First-principles data

According to r2SCAN, Zr3ZnC2 (space group P6_3/mmc, no. 194) has a perceptual lightness L* of 66, an a* coordinate in CIELAB color space of 1, a b* value of -10 and a CIELAB chroma C* of 10.

At the r2SCAN level, Zr2NiIr (space group Amm2, no. 38) shows an unscreened free-carrier plasma energy ħω_p of 4.17 eV, a lowest principal unscreened plasma frequency of 3.53 eV, a position of the lowest plasmon resonance of 14.44 eV, a quasi-static Q_LSPR (−ε1/ε2) at 633 nm of 0.03, an opaque-surface solar absorptance α_sol of 41 % and a daylight transmission at 10 nm thickness of 22 %.